gaseous [CuI]2, name: copper monoiodide dimer by ωB97X-D3(BJ) -> ZPE 0.060 eV
Al-site S at the commensurate RuAl(110)/TiN(111) heterointerface, Ti-terminated on the TiN side, 1 solute per 1.64 nm², 13:21 surface unit cell match, twist angle 11.3°, TiN strain 1.7% and -1.2% by RPBE (remark: the same calculation in r2SCAN missed its lab check; an idealized interface, with no sites tried inside the TiN; the conductor would break within itself first) -> ΔW_sep per solute atom (Rice-Wang), solute on the TiN fracture surface, negative for embrittlement -0.80 eV
α-cristobalite SiO₂(101) surface with a single-silanol density of 4.9 nm⁻², reaction O-H* + Ni(acac)2 → O-Ni(acac)* + Hacac (first ligand exchange), slab model with a 1.63 nm² lateral cell by ωB97M-V//r²SCAN+rVV10 (remark: not checked against measurements) -> E_ads before reaction (negative = bound) -1.43 eV, net reaction energy including product desorption, from separated reactants to separated products -0.18 eV, reaction energy from separated reactants to adsorbed products, before desorption -0.73 eV, ΔE_des of the gaseous product 0.54 eV
InGaZnO₄ (amorphous, low density, 4.75 g/cm³), O atom (bonded to 2 In, 1 Ga and 1 Zn; 3.35 Å from the defect) at an O vacancy (charge 0; the missing O was bonded to 1 In and 2 Ga; nearest metals In at 1.6 Å, Ga at 1.6 Å, Ga at 2.5 Å, Ga at 3.3 Å and Ga at 3.6 Å) by HSE06 on r²SCAN geometries (remark: such values missed their lab check; a learned potential made the glass; includes a lasting rearrangement of the glass) -> ¹⁷O NMR quadrupolar coupling parameter C_Q 2.79 MHz
otherwise hydrogen-terminated Si(001) 2x1 surface, reaction SiH4(g) → SiH3* + H* (dissociative adsorption) at the two atoms of one dimer (bare Ge and bare Ge), slab model with a 2.36 nm² lateral cell by r²SCAN+rVV10 -> d(Si–Ge) at the TS (bond formed) 2.80 Å, d(H–Ge) at the TS (bond formed) 1.67 Å, transition-state interatomic distance of the Si–H bond broken in the reaction 1.75 Å, lower bound on the size of the imaginary frequency along the reaction coordinate at the TS 236 cm-1
the gas-phase dissociative ionization e⁻ + (CF3CO)2O → CF3C(O)OC(O)CF2 + F⁺ + 2 e⁻, parent molecule: trifluoroacetic anhydride by PBE0-D3(BJ)//ωB97X-D3(BJ) -> Eth (thermochemical, 0 K) 22.09 eV
reaction AlCpI* → AlI* + (Cp)* on Al-terminated Al3Ti(110) by optB88-vdW//rev-vdW-DF2 (remark: the same calculation in rev-vdW-DF2 missed its lab check) -> intrinsic activation energy of the surface step, from the adsorbed reactant 0.54 eV
CBr₂ + F⁺ + 2e⁻ channel in the electron ionization of gas-phase CFBr₂ by B2GP-PLYP-D3(BJ)//ωB97X-D3(BJ) (remark: not checked against measurements) -> Eth (thermochemical, 0 K) 21.60 eV
Si₂₈B₆P₄O₇₅ model of BPSG with three B and two P for every 14 Si, one Xe atom, static geometry at the minimum-energy site of one simulation cell, centre 2.95 Å from the closest atom of the guest-free glass, closest contact Xe···O = 3.18 Å by r²SCAN+rVV10 (remark: the glass is a bond-switching model) -> maximum guest harmonic frequency in the frozen-host approximation 80 cm-1, 2nd highest harmonic frequency of the guest (host atoms fixed) 50 cm-1, 3rd highest harmonic normal-mode frequency of the gas species with the glass network fixed 30 cm-1
Pd₅Ga₃ (Pbam), r²SCAN meta-GGA geometry, axes labelled b, a, c from longest to shortest by LAK + Boltzmann transport with a constant mean free path (remark: not checked against measurements) -> Δρ⊥/ρ0 (orbital, averaged over three axes, Bλ = 100 T·nm) 2.5 %, Δρ⊥/ρ0 (orbital, averaged over three axes, Bλ = 1000 T·nm) 53 %, orbital Δρ∥/ρ0 averaged over three axes at Bℓ = 100 T·nm 1.6 %, orbital Δρ∥/ρ0 averaged over three axes at Bℓ = 1000 T·nm 24 %
hydroxylated (111) surface of MgO bearing 13.1 bridging OH groups per nm², following replacement of 3.3 of these groups per nm² with chlorine, periodic surface cell, 0.92 nm² in area by HSE06//r²SCAN+rVV10 -> E_VBM − E_vac for the upper half of the slab -6.79 eV
OH-covered β-Ga₂O₃(010) with 5.8 terminal OH nm⁻² and 5.8 bridging OH nm⁻², band of the Ga-O stretch of OH bonded to Ga (the highest in wavenumber of 3 such; 4 modes per cell), computational cell 1.4 nm² in area by r²SCAN+rVV10 (remark: such values missed their lab check in r2SCAN+rVV10; noisy force constants) -> min. harmonic freq. in the band 647 cm-1, highest harmonic frequency in the band 665 cm-1, harmonic wavenumber for polarization perpendicular to the surface 664 cm-1, harmonic frequency for in-plane polarization 655 cm-1
pristine W(110), H2O adsorbed on a full inhibitor layer of butylphosphonic acid (bound by BuPO3H2 → PC4H10O3* + ½ H2; 5.4 per nm²), supercell area 1.48 nm², p_gas = 10 Pa by transition-state theory on r²SCAN+rVV10 (remark: this method missed its lab check on layers' densities and losses) -> log10 θeq of the intact molecule at 250 °C, neglecting reactions -10.3
6.25% Ge-substituted polar orthorhombic ZrO₂ (Pca21) with layer-by-layer dopant filling of adjacent cation planes normal to b, stress-free conditions, Zr₃₀Ge₂O₆₄ computational cell, 32 formula units reversing polarization by the lowest-barrier unconstrained path located by r²SCAN+rVV10 -> transition-state cell volume normalised by the number of cation sites 33.90 Å^3, computed bandgap energy (at the transition state) 4.42 eV
gas-phase reaction Nb(CH3)3Cl2 → Nb(CH3)3Cl + Cl by ωB97M(2)//PBE0-D3(BJ) (remark: not checked against measurements) -> reaction enthalpy ΔrH at T = 298 K 378.0 kJ mol⁻¹
amorphous In-Ga-Zn-O (In:Ga:Zn = 10:1:1), H atom (neighbours In at 1.85 Å (which has 5 O), In at 2.28 Å (4 O); nearest O at 2.57 and 2.78 Å) at interstitial H (charge -1; as H on metal; nearest metals In at 1.9 Å, In at 2.3 Å, In at 2.9 Å, Ga at 3.1 Å and Ga at 3.4 Å) by HSE06 on r²SCAN geometries (remark: such values missed their lab check, which had only other elements; a learned potential made the glass; usually not the lowest form at this charge) -> ²H quadrupole coupling constant C_Q 0.036 MHz, η (EFG) 0.47